Calculated properties

* α-cristobalite SiO2(101) with 4.9 single silanols per nm², band of the O-H stretch of hydrogen-bonded OH bonded to Hf and Si (one mode per cell) at the reacting site before the step O-HfBr3* + H2O → O-HfBr2(OH)* + HBr (earlier: HfBr4 binds at O-H and loses Br as HBr), 1.6 nm² cell: r2SCAN+rVV10 mean length of the bonds involved in the stretch 0.979 Å, interatomic force constant along the bond axis, from the Cartesian Hessian 42.4 eV/Å², H···O hydrogen-bond length 2.11 Å